Simulation summary

corundum (alumina), O vacancy adjacent to F substituting for O by HSE06 hybrid DFT -> association energy (p-type limit, EF = Ev, positive if bound) -0.62 eV, association energy (EF = Ev + Eg/2, positive if bound) 0.05 eV, association energy (neutral pair from neutral constituents, positive if bound) 1.40 eV